Computed values

| Crystal | Space group | System | Theory | Average electron effective mass [mₑ] |
|---|---|---|---|---|
| La4Cu4O4SSe3 | P4mm | +0.8% uniaxial strain along [110] | hybrid DFT (HSE06) | 0.48 |
| RbNaSc2S4 (rubidium sodium scandium sulfide) | P-6m2, No. 187 | - | DFT (r2SCAN) | 0.70 |
| C4 O2 Se4 | P21/c, No. 14 | +1.5% biaxial strain in the (010) plane | r²SCAN+D4 | 2.33 |
| In2Ga5P7 (indium gallium phosphide) | R3m, No. 160 | +1.5% uniaxial strain along [0001] | DFT-PBEsol | 0.09 |